Task: estimate the LAK on r²SCAN geometries result for a Ga atom (bonded to 5 O; 2.74 Å from the defect) at interstitial H (charge +1; as a hydroxyl; nearest metals In at 2.3 Å, Zn at 2.4 Å, Zn at 2.4 Å, Ga at 2.7 Å and In at 2.8 Å) in amorphous InGaZnO4 (cooled at 3 K/ps) (remark: such values missed their lab check; a learned potential made the glass; includes a lasting rearrangement of the glass).
Answer: quadrupole coupling C_Q of ⁷¹Ga -7.2 MHz